First-principles data

According to r2SCAN meta-GGA, an O atom (bonded to 3 Ga; 3.59 Å from the defect) at an O vacancy (charge 0; the missing O was bonded to 2 In and 1 Ga; nearest metals In at 2.2 Å, In at 2.3 Å, Ga at 2.9 Å, In at 3.0 Å and Zn at 3.4 Å) in a-In–Ga–Zn–O with cation ratio In:Ga:Zn = 2:3:1 (remark: not checked against measurements; a learned potential made the glass; it may ionize in a larger cell; with the core hole its sign may differ) has an O 1s XPS binding energy shift (initial-state approximation) referenced to the mean of all O sites in the defect-free film of -0.16 eV and a ΔEB(O 1s, initial state) with respect to the same site in the defect-free cell of -0.01 eV.
According to r2SCAN meta-GGA, an O atom (bonded to 2 In, 1 Ga and 1 Zn; to 1 In, 1 Ga and 2 Zn without the defect; 3.54 Å from the defect) at an O vacancy (charge +2; the missing O was bonded to 2 In and 2 Zn; nearest metals In at 2.2 Å, In at 2.4 Å, Zn at 2.7 Å, Zn at 2.9 Å and Zn at 3.1 Å) in a-InGaZnO₄ cooled at a rate of 270 × 10¹² K/s (remark: not checked against measurements; a learned potential made the glass; without the cell's charged background, about 0.2 eV higher per unit of positive charge; with the core hole its sign may differ) has an O 1s XPS binding energy shift (initial-state approximation) referenced to the mean of all O sites in the defect-free film of 0.15 eV and a ΔEB(O 1s, initial state) with respect to the same site in the defect-free cell of 0.12 eV.
According to r2SCAN meta-GGA, an O atom (bonded to 1 In and 2 Ga; 2.90 Å from the defect) at interstitial H (charge +1; as a hydroxyl; nearest metals Ga at 2.4 Å, Ga at 2.5 Å, In at 2.5 Å, In at 2.6 Å and Ga at 3.1 Å) in a-In-Ga-O (cation ratio In:Ga = 1:1) (remark: not checked against measurements; a learned potential made the glass; without the cell's charged background, about 0.2 eV higher per unit of positive charge; with the core hole its sign may differ) has an O 1s XPS binding energy shift (initial-state approximation) referenced to the mean of all O sites in the defect-free film of -0.39 eV and a ΔEB(O 1s, initial state) with respect to the same site in the defect-free cell of 0.03 eV.
At the r2SCAN meta-GGA level, an O atom (bonded to 1 Ga and 3 Zn; 3.67 Å from the defect) at interstitial H (charge +1; as a hydroxyl; nearest metals Zn at 2.5 Å, Zn at 2.5 Å, Zn at 2.5 Å, In at 2.6 Å and In at 2.7 Å) in a-In–Ga–Zn–O with cation ratio In:Ga:Zn = 2:1:2 (remark: not checked against measurements; a learned potential made the glass; the structure isn't a minimum in HSE06; without the cell's charged background, about 0.2 eV higher per unit of positive charge; with the core hole its sign may differ) shows an O 1s XPS binding energy shift (initial-state approximation) referenced to the mean of all O sites in the defect-free film of 0.45 eV and a ΔEB(O 1s, initial state) with respect to the same site in the defect-free cell of -0.15 eV.